Compound & Space group & System & Method & Remark & Relaxation volume V$_{rel}$ calculated with a supercell of 216 lattice sites [Å³] & Separation between the defect atom and its nearest Co neighbour [Å] & net atomic charge of the P defect atom from Bader analysis [e] \\
\hline
cubic CoSi (cobalt monosilicide) & P2$_1$3 & P on Si's site near Si on Co's site & DFT-r2SCAN & another form has nearly the same energy & 5.2 & 2.21 & -0.45 \\